Simulation summary

Yb3SnO in Pm-3m, on the lattice of Sr3SnO by PBEsol → mean distance to the nearest neighbour 2.760 Å, mean distance from the Yb site to its 2 nearest neighbours 2.549 Å
cubic Li<sub>6</sub>ZnCl<sub>8</sub> in Fm-3m, on the lattice of Li6CdCl8 by PBE → mean distance to the nearest neighbour 2.557 Å, mean distance from the Zn site to its 6 nearest neighbours 2.492 Å
Hg3SeTe2 in P3m1, on the lattice of Cd3SeTe2 by LDA → mean distance to the nearest neighbour 2.684 Å, mean distance from the Hg site to its 4 nearest neighbours 2.712 Å
wurtzite mercury selenide, on the lattice of CdSe by PBE → mean distance to the nearest neighbour 2.684 Å, mean distance from the Hg site to its 4 nearest neighbours 2.686 Å
orthorhombic Cs<sub>2</sub>Pb<sub>2</sub>Cl<sub>5</sub>Br in Cmmm, +3% shear strain between [010] and [100] by PBEsol → mean distance to the nearest neighbour 2.980 Å, shortest distance from Cl to its first shell of neighbours 2.809 Å, longest distance from Cl to its first shell of neighbours 2.836 Å
trigonal Mg<sub>3</sub>H<sub>4</sub>O<sub>5</sub> in P-3m1, +2% uniaxial strain along [1-100], other dimensions held by r²SCAN+D3(BJ) → mean distance to the nearest neighbour 1.335 Å, shortest distance from Mg to its first shell of neighbours 2.062 Å, longest distance from Mg to its first shell of neighbours 2.178 Å
AgAuCuBi in P3m1, on the lattice of AgAuCuSn by PBEsol → mean distance to the nearest neighbour 2.686 Å, mean distance from the Bi site to its 12 nearest neighbours 2.992 Å
monoclinic W<sub>4</sub>S<sub>3</sub>Se<sub>4</sub>Te in Cm, +1.6% uniaxial strain along [010], other dimensions held by r²SCAN+D3(BJ) → mean distance to the nearest neighbour 2.473 Å, shortest distance from Te to its first shell of neighbours 2.696 Å, longest distance from Te to its first shell of neighbours 2.704 Å
tetragonal HfGeZrTiO<sub>8</sub> in I-4, +2.4% biaxial strain in the (001) plane, other dimensions held by r2SCAN → mean distance to the nearest neighbour 1.893 Å, shortest distance from Ti to its first shell of neighbours 1.878 Å, longest distance from Ti to its first shell of neighbours 1.878 Å
Sc2AlIn3N6 in C2/m, +3.38% shear strain between [100] and [010] by r2SCAN → mean distance to the nearest neighbour 2.177 Å, shortest distance from Sc to its first shell of neighbours 2.202 Å, longest distance from Sc to its first shell of neighbours 2.279 Å
orthorhombic Sr<sub>2</sub>HfZrO<sub>6</sub> in Pmm2, on the lattice of Sr2HfTiO6 by PBEsol → mean distance to the nearest neighbour 2.116 Å, mean distance from the Zr site to its 6 nearest neighbours 2.018 Å
lead(II) oxide, nanosheet, -0.5% biaxial strain in its plane by PBE → mean distance to the nearest neighbour 2.339 Å, height between the outermost atoms 2.412 Å, shortest distance from O to its first shell of neighbours 2.339 Å, longest distance from O to its first shell of neighbours 2.339 Å
VSn<sub>2</sub>PtS<sub>8</sub>, nanosheet, +0.8% biaxial strain in its plane by LDA → mean distance to the nearest neighbour 2.375 Å, height between the outermost atoms 2.916 Å, shortest distance from Pt to its first shell of neighbours 2.352 Å, longest distance from Pt to its first shell of neighbours 2.372 Å
Pb<sub>2</sub>SSe, nanosheet, +4% uniaxial strain along a shortest lattice vector, other dimensions held by PBEsol → mean distance to the nearest neighbour 2.710 Å, height between the outermost atoms 2.760 Å, shortest distance from Se to its first shell of neighbours 2.765 Å, longest distance from Se to its first shell of neighbours 3.104 Å
orthorhombic NdGeSi in Imma, -4.5% biaxial strain in the (001) plane, other dimensions held by PBE → mean distance to the nearest neighbour 2.599 Å, shortest distance from Si to its first shell of neighbours 2.300 Å, longest distance from Si to its first shell of neighbours 2.414 Å
tetragonal dititanium nitride in I4<sub>1</sub>/amd, on the lattice of Mo2N by LDA → mean distance to the nearest neighbour 1.939 Å, mean distance from the Ti site to its 3 nearest neighbours 2.045 Å